r2SCAN gives a (100)-oriented CoPtGeSi surface (#31) (3.5 Å thick film) a DOS within ~0.2 eV of EF of 0.563 states/eV per atom.

r2SCAN gives TiAl2 (Cmcm) a DOS within ~0.2 eV of EF of 0.659 states/eV per atom.

r2SCAN+rVV10 predicts that a (001)-oriented V2Cl surface (#21) (17.2 Å thick film) has a DOS within ~0.2 eV of EF of 1.311 states/eV per atom.

AM05 gives the (001) surface of FeCo3 (C2/c) (8.1 Å film) a DOS within ~0.2 eV of EF of 1.109 states/eV per atom, a spin polarization ratio near the Fermi energy of -59.24 % and a max. atomic spin moment ms of 2.704 μ_B.

PBE predicts that a (10-10)-oriented ReRu surface (#164) (9.5 Å thick film) has a DOS within ~0.2 eV of EF of 0.899 states/eV per atom.

PBE predicts that an ultrathin sheet of 1T-titanium diselenide (#164) (N = 2 layers) has a DOS within ~0.2 eV of EF of 0.280 states/eV per atom.

LDA gives a (001)-oriented TiAu2 surface (#139) (16.9 Å thick film) a DOS within ~0.2 eV of EF of 1.056 states/eV per atom and a max. atomic spin moment ms of 0.000 μ_B.

LDA gives a (010)-oriented beta-zirconium monosilicide surface (#63) (4.9 Å thick film) a DOS within ~0.2 eV of EF of 0.500 states/eV per atom.

PBEsol gives MoPt2-type VPt2 (#71) a DOS within ~0.2 eV of EF of 0.712 states/eV per atom and an avg. Fermi velocity vF of 4.496 10⁵ m/s.

PBE predicts that the (010) surface of SrCaPt2Cd (Imm2) (8.8 Å film) has a DOS within ~0.2 eV of EF of 0.458 states/eV per atom.

PBE gives a (101)-oriented PtPb4 surface (#125) (6.7 Å thick film) (remark: doubtful) a DOS within ~0.2 eV of EF of 0.302 states/eV per atom.

PBE predicts that a (11-20)-oriented L11 NiCu surface (5.0 Å thick film) has a DOS within ~0.2 eV of EF of 1.243 states/eV per atom, a spin polarization ratio near the Fermi energy of -64.61 % and a max. atomic spin moment ms of 0.490 μ_B.

r2SCAN gives a (11-20)-oriented AuCuSnBi surface (#156) (8.9 Å thick film) a DOS within ~0.2 eV of EF of 0.436 states/eV per atom.

r2SCAN predicts that the (100) surface of BaCu2PAs (I4mm) (8.2 Å film) (remark: doubtful) has a DOS within ~0.2 eV of EF of 0.434 states/eV per atom.

rVV10 predicts that a (001)-oriented palladium surface (17.6 Å thick film) has a DOS within ~0.2 eV of EF of 2.135 states/eV per atom.

r2SCAN gives a (100)-oriented Zr4AgCu surface (#12) (5.7 Å thick film) a DOS within ~0.2 eV of EF of 1.925 states/eV per atom.